DFT results

Calculations on Al2C2Ca (space group P-3m1) with HSE06 + spin-orbit coupling yield a carrier concentration n = p in the undoped material at 900 K of 9.6e+15 cm^-3.

Calculations on Cu2SSe3SiZn (space group Cm) with r²SCAN + spin-orbit coupling (remark: The undoped crystal's own electrons and holes change the coefficient by 10 μV/K or more up to 10¹⁸ per cm³ at 900 K, and the second set's often at heavier doping and lower temperature too. Those values hang on the gap, and on giving electrons and holes the same relaxation time. r2SCAN usually makes a gap too narrow. HSE06 gives these bands a gap of 1.75 eV) yield a carrier concentration n = p in the undoped material at 600 K of 1.7e+15 cm^-3 and a carrier concentration n = p in the undoped material at 900 K of 1e+17 cm^-3.

Calculations on Ba6Ge2NF (space group P21/c) with HSE06 + spin-orbit coupling yield a carrier concentration n = p in the undoped material at 600 K of 4.9e+16 cm^-3 and a carrier concentration n = p in the undoped material at 900 K of 1.3e+18 cm^-3.

Calculations on CaCu2O2 (space group I41/amd) with r²SCAN + spin-orbit coupling yield a carrier concentration n = p in the undoped material at 900 K of 3.8e+15 cm^-3.

With HSE06 + spin-orbit coupling, we obtain for F6GaIn3 (space group Fmmm) a carrier concentration n = p in the undoped material at 900 K of 2.2e+15 cm^-3.

With r²SCAN + spin-orbit coupling, we obtain for P3SbSr6 (space group P21/m) (remark: The undoped crystal's own electrons and holes change the coefficient by 10 μV/K or more up to 10¹⁸ per cm³ at 900 K, and the second set's often at heavier doping and lower temperature too. Those values hang on the gap, and on giving electrons and holes the same relaxation time. r2SCAN usually makes a gap too narrow. HSE06 gives these bands a gap of 1.28 eV) a carrier concentration n = p in the undoped material at 600 K of 2.6e+15 cm^-3 and a carrier concentration n = p in the undoped material at 900 K of 2.1e+17 cm^-3.

With r²SCAN + spin-orbit coupling, we obtain for AlCu2InS2Se2 (space group C2) (remark: The undoped crystal's own electrons and holes change the coefficient by 10 μV/K or more up to 10¹⁸ per cm³ at 900 K, and the second set's often at heavier doping and lower temperature too. Those values hang on the gap, and on giving electrons and holes the same relaxation time. r2SCAN usually makes a gap too narrow. HSE06 gives these bands a gap of 1.71 eV) a carrier concentration n = p in the undoped material at 600 K of 5.7e+15 cm^-3 and a carrier concentration n = p in the undoped material at 900 K of 2.4e+17 cm^-3.

With r²SCAN + spin-orbit coupling, we obtain for AgBrHgS (space group Pmma) a carrier concentration n = p in the undoped material at 900 K of 5.3e+15 cm^-3.

With r²SCAN + spin-orbit coupling, we obtain for marcasite-type ruthenium diantimonide (remark: The undoped crystal's own electrons and holes change the coefficient by 10 μV/K or more up to 10¹⁸ per cm³ at 300 K, up to 10²⁰ at 600 K and up to 10²⁰ at 900 K, and the second set's often at heavier doping and lower temperature too. Those values hang on the gap, and on giving electrons and holes the same relaxation time. HSE06 gives these bands a gap of 0.52 eV) a carrier concentration n = p in the undoped material at 300 K of 8.2e+17 cm^-3, a carrier concentration n = p in the undoped material at 600 K of 1.5e+19 cm^-3 and a carrier concentration n = p in the undoped material at 900 K of 6.2e+19 cm^-3.

Calculations on FeSi-type GeRu with r²SCAN + spin-orbit coupling (remark: The undoped crystal's own electrons and holes change the coefficient by 10 μV/K or more up to 10²⁰ per cm³ at 300 K, up to 10²¹ at 600 K and up to 10²¹ at 900 K, and the second set's often at heavier doping and lower temperature too. Those values, of which some even have their sign reversed, hang on the gap, and on giving electrons and holes the same relaxation time. HSE06 gives these bands a gap of 0.52 eV) yield a carrier concentration n = p in the undoped material at 300 K of 5.2e+19 cm^-3, a carrier concentration n = p in the undoped material at 600 K of 3.8e+20 cm^-3 and a carrier concentration n = p in the undoped material at 900 K of 8.8e+20 cm^-3.

Calculations on LaS6Y3 (space group P21/m) with r²SCAN + spin-orbit coupling yield a carrier concentration n = p in the undoped material at 900 K of 1.3e+16 cm^-3.

With HSE06 + spin-orbit coupling, we obtain for Ba3Ag2Te4 (space group C2/m) a carrier concentration n = p in the undoped material at 900 K of 1e+15 cm^-3.

With r²SCAN + spin-orbit coupling, we obtain for Cd7HgTe8 (space group F-43m) (remark: The undoped crystal's own electrons and holes change the coefficient by 10 μV/K or more up to 10¹⁸ per cm³ at 900 K, and the second set's often at heavier doping and lower temperature too. Those values hang on the gap, and on giving electrons and holes the same relaxation time. r2SCAN usually makes a gap too narrow. HSE06 gives these bands a gap of 1.00 eV) a carrier concentration n = p in the undoped material at 600 K of 1.8e+16 cm^-3 and a carrier concentration n = p in the undoped material at 900 K of 3e+17 cm^-3.

With HSE06 + spin-orbit coupling, we obtain for As4Hf2Pd4Ti (space group Pm) a carrier concentration n = p in the undoped material at 300 K of 1.1e+20 cm^-3, a carrier concentration n = p in the undoped material at 600 K of 1.7e+20 cm^-3 and a carrier concentration n = p in the undoped material at 900 K of 2.5e+20 cm^-3.

Calculations on LuTe3 (lutetium tritelluride) (space group Cmcm) with r²SCAN + spin-orbit coupling (remark: The undoped crystal's own electrons and holes change the coefficient by 10 μV/K or more up to 10²⁰ per cm³ at 300 K, up to 10²¹ at 600 K and up to 10²¹ at 900 K, and the second set's often at heavier doping and lower temperature too. Those values, of which some even have their sign reversed, hang on the overlap, and on giving electrons and holes the same relaxation time. r2SCAN can close a real gap) yield a carrier concentration n = p in the undoped material at 300 K of 4.6e+21 cm^-3, a carrier concentration n = p in the undoped material at 600 K of 4.6e+21 cm^-3 and a carrier concentration n = p in the undoped material at 900 K of 4.6e+21 cm^-3.

Calculations on BaGa2H2 (space group P-3m1) with HSE06 + spin-orbit coupling yield a carrier concentration n = p in the undoped material at 300 K of 6.7e+19 cm^-3, a carrier concentration n = p in the undoped material at 600 K of 8.1e+19 cm^-3 and a carrier concentration n = p in the undoped material at 900 K of 1e+20 cm^-3.